DFT results

Nb2Ge3 [I4/mmm, no. 139] was studied in PBEsol, where its out-of-plane (c-axis) ρλ product equals 11.74 10⁻¹⁶ Ω m².